Simulation summary

| formula | system | theory | remark | result |
|---|---|---|---|---|
| amorphous In-Zn oxide (In:Zn = 2:1) | In atom (bonded to 6 O; 2.71 Å from the defect) at interstitial H (charge +1; as a hydroxyl; nearest metals In at 2.7 Å, In at 2.8 Å, Zn at 2.8 Å, In at 2.9 Å and In at 3.1 Å) | r²SCAN | not checked against measurements; a learned potential made the glass; without the cell's charged background, about 0.2 eV higher per unit of positive charge; with the core hole its sign may differ | initial-state chemical shift of the In 1s binding energy from its mean in the defect-free film 0.16 eV; change in the atom's initial-state In 1s binding energy on introducing the defect 0.07 eV |
| reaction Ni(tmeda)(C2H5)Cl* → Ni(tmeda)(C2H4)Cl* + H* on Ni(111) | tmeda: tetramethylethylenediamine | harmonic transition-state theory on r2SCAN+rVV10//rev-vdW-DF2 | the same calculation in rev-vdW-DF2 missed its lab check on barriers | log10 of the rate constant of the forward reaction in s⁻¹ at 200 °C 7.5; log10 of the rate constant of the forward reaction in s⁻¹ at 300 °C 8.4; log10 of the rate constant of the forward reaction in s⁻¹ at 400 °C 9.1; log10 of the site-normalized backward rate constant in s⁻¹ at unit coverages, 300 °C 3.7 |
| interstitial O near the interface of amorphous Al2O3 on bixbyite In2O3(001) | 0.4 Å into the amorphous Al2O3 from interface 2, bonded to 2 Al + 1 In at charge +2, bonded to 4 Al at charge -2 | HISS | one site in one model; the defect moves or rebonds away from this site; its depth differs with its charge; the same calculation in HSE06 missed its lab check | ε(+1/0) above EV of bixbyite In₂O₃ 1.59 eV; ε(0/-2) above EV of bixbyite In₂O₃ 3.01 eV |
| c-In₂O₃ | Hᵢ–N(O), spin state with total moment 1 μB for defect charge +1 and 0 μB for defect charge 0, metastable form of the defect at charge 0 | HSE06 | one charge is never the lowest (negative U); such barriers missed their lab check, and real ones can be far lower | classical barrier for electron capture at charge state +1 (configuration-coordinate diagram) 0.00 eV; Marcus barrier for electron capture in charge state +1 0.00 eV |
| reactant complex of the gas-phase oxygen transfer CuI + N₂O → CuOI + N₂ | calculated as a singlet | ωB97M-V//ωB97X-D3(BJ) | not checked against measurements | H(298 K) − ΣH(free reactants, 298 K) -73.2 kJ/mol |
| non-crystalline Ga₂O₃ | O atom (of a hydroxyl; neighbours Ga at 1.86 Å (which has 4 O), Ga at 1.95 Å (5 O); H at 1.009 Å; 1.01 Å from the defect) at an O vacancy holding two H (charge +2; as one H on metal and a hydroxyl; the missing O was bonded to 3 Ga; nearest metals Ga at 1.7 Å, Ga at 2.1 Å, Ga at 2.9 Å, Ga at 3.3 Å and Ga at 3.4 Å) | LAK ΔSCF on r2SCAN geometries | a learned potential made the glass; without the cell's charged background, about 0.2 eV higher per unit of positive charge | ΔBE(O 1s) relative to the O mean in the defect-free film 1.51 eV |
| pristine β-Si₃N₄(0001) | surface Si atom (bonded to 3 N, and to F of the adsorbate; 0.4 Å below the adsorbate-free surface's top heavy atom) beside intact adsorbed CF4, surface concentration Γ = 0.67 nm⁻² | r2SCAN on r2SCAN+rVV10 geometries | the surface is metastable, as it has a lower form; at best metastable, as a reacted form is lower | ground-state QTAIM charge of Si 3.02 e; Bader atomic charge q(Si) in the core-hole final state, hole charge counted 2.91 e |
| oxygen vacancy (V_O) in the vicinity of the Al₂SiO₅/GaN(0001) interface | 4.8 Å deep in a-Al₂SiO₅ on N-face GaN (000-1), interface 2, 3 Al neighbours | HISS | one site in one model; shallow levels aren't counted; includes a wider rearrangement of the stack; a lower structure may be missing | sole stable charge state within the GaN band gap 2 e |